[RPBE//rev-vdW-DF2] (CH3)2NNH2(ads) → N(CH3)2(ads) + NH2(ads) on Cp-precovered Ir(111) (1.9 (Cp) per nm²), surface cell area 1.61 nm² (remark: the layer has a lower arrangement that the search missed; the clean surface's cell may differ in width): energy of the transition state less that on the clean surface, both relative to the gas = 0.76 eV